Simulation summary

the N2O adsorption complex on clean Pd(111) (coverage 0.95 per nm², intact) was studied in rev-vdW-DF2, where its minimum N-Pd distance between adsorbate N and surface Pd equals 2.14 Å.